First-principles data

Q: What does rev-vdW-DF2//r2SCAN+rVV10 give for the reaction Ru(chd)(CO)3 → Ru(chd)(CO)2* + CO* (Ru(chd)(CO)3 = tricarbonyl(1,3-cyclohexadiene)ruthenium) at a full inhibitor layer of acetic acid (bound by AcOH → C2H3O2* + ½ H2; 6.7 per nm²), less one molecule per cell, on bare Cu(111) (1.48 nm² cell) (remark: not checked against measurements; an unconfirmed saddle)?
A: The transition-state energy (relative to the separated reactants) is 1.27 eV, the activation barrier (from the adsorbed state) is 1.81 eV and the shift of the transition-state energy by the inhibitor (inhibited less uninhibited surface, each at its best site) is 1.70 eV.

Q: What does transition-state theory on r2SCAN+rVV10 give for the reaction [C6H6N]* + ZrCp(NMe2)3 → NMe2* + [C6H6N]Zr(C5H5)(NMe2)2 (ZrCp(NMe2)3 = (cyclopentadienyl)tris(dimethylamido)zirconium) at a full inhibitor layer of aniline (bound by aniline → C6H6N* + ½ H2; 4.5 per nm²) on clean (100) surface of TiN (supercell area 1.78 nm², p_gas = 10 Pa) (remark: not checked against measurements; from a constrained structure, not a true saddle; its electronic state is in doubt; with estimated vibrations)?
A: The log10 of the prefactor of the reaction from the adsorbed state in s⁻¹ (250 °C) is 8.1 and the log10 of the rate constant of the reaction from the adsorbed state in s⁻¹ (250 °C) is -44.1.

Task: estimate the transition-state theory on HSE06-D3(BJ)//r2SCAN+rVV10 result for the reaction O-H* + Co(iPr-amd)2 → O-Co(iPr-amd)* + HiPr-amd (Co(iPr-amd)2 = bis(N,N'-diisopropylacetamidinato)cobalt) at a full inhibitor layer of (dimethylamino)trimethylsilane (bound by SiMe3(NMe2) + H* → SiC3H9* + C2H7N; 2.8 per nm²) on amorphous SiO₂ surface with an OH density of 4.1 nm⁻² (supercell area 1.45 nm², p_gas = 10 Pa) (remark: not checked against measurements; a higher saddle may lie on the way; from a constrained structure, not a true saddle; one patch of a glass that a learned potential made; the slab has a lower form; the true top may be higher; with estimated vibrations).
Answer: Arrhenius activation energy of the reaction from the adsorbed state (250 °C) 2.69 eV, log10 of the rate constant of the reaction from the adsorbed state in s⁻¹ (250 °C) -16.6 and log10 of the reaction probability per collision (250 °C) -29.3

Task: estimate the optB88-vdW//r2SCAN+rVV10 result for Si2Cl6 adsorbed on a full inhibitor layer of aniline (bound by aniline → C6H6N* + ½ H2; 2.7 per nm²), less one molecule per cell, on clean W(110) (surface cell area 1.48 nm²) (remark: not checked against measurements).
Answer: molecular adsorption energy (negative if bound) -0.91 eV

Task: estimate the HSE06-D3(BJ)//r2SCAN+rVV10 result for the reaction N-H* + CCTBA → N-Co2(CO)6(C6H10·H)* (with further changes of bonds; CCTBA = dicobalt hexacarbonyl tert-butylacetylene) on a-Si₃N₄ surface bearing 4.3 NH₂ groups and 4.3 NH groups per nm² (surface cell area 1.16 nm²) (remark: r2SCAN+rVV10 missed its lab check on barriers; a higher saddle may lie on the way; a lower path may exist; a lower, reacted state exists; its edge-sharing tetrahedra may be unusually reactive; one patch of a glass that a learned potential made; the slab has a lower form).
Answer: activation barrier (from the adsorbed state) 2.23 eV

Task: estimate the transition-state theory on rev-vdW-DF2//r2SCAN+rVV10 result for the reaction O-H* + HfCp(OMe)3 → O-Hf(C5H5)(OMe)2* + MeOH (HfCp(OMe)3 = (cyclopentadienyl)trimethoxohafnium) at a full inhibitor layer of aniline (bound by aniline + OH* → C6H6N* + H2O; 4.2 per nm²), less one molecule per cell, on amorphous HfO₂ surface with an OH density of 6.7 nm⁻² (supercell area 1.19 nm², p_gas = 10 Pa) (remark: not checked against measurements; from a constrained structure, not a true saddle; one patch of a glass that a learned potential made; the top may be a constrained point on the way into the layer; with estimated vibrations).
Answer: log10 of the rate constant of the reaction from the adsorbed state in s⁻¹ (250 °C) 1.7, log10 of the reverse rate constant in s⁻¹ (250 °C) 6.3 and log10 of the reaction probability per collision (250 °C) -9.9

Q: What does r2SCAN+rVV10 give for the reaction [C6H5N]H* + Ru(acac)3 → [C6H5N]Ru(acac)2* + Hacac (Ru(acac)3 = tris(acetylacetonato)ruthenium) at a full inhibitor layer of aniline (bound by aniline → C6H6N* + ½ H2; 1.9 per nm²) on clean Ru(0001) (surface cell area 1.57 nm²) (remark: not checked against measurements; the top may be a constrained point on the way into the layer)?
A: The transition-state energy (relative to the separated reactants) is -0.32 eV and the activation barrier (from the adsorbed state) is 0.74 eV.

Q: What does transition-state theory on r2SCAN+rVV10 give for H2 adsorbed on a full inhibitor layer of trimethoxy(phenyl)silane (bound by SiPh(OMe)3 → SiC9H13O3* + ½ H2; 1.3 per nm²) on clean Mo(110) (surface cell area 1.54 nm²) (remark: this method missed its lab check on layers' densities and losses)?
A: The Arrhenius activation energy of molecular desorption (250 °C) is 0.32 eV, the log10 of the prefactor of molecular desorption in s⁻¹ (250 °C) is 14.6, the log10 of the rate constant of molecular desorption in s⁻¹ (150 °C) is 10.8, the log10 of the rate constant of molecular desorption in s⁻¹ (250 °C) is 11.5, the log10 of the rate constant of molecular desorption in s⁻¹ (350 °C) is 12.0 and the log10 of the rate constant of molecular desorption in s⁻¹ (450 °C) is 12.3.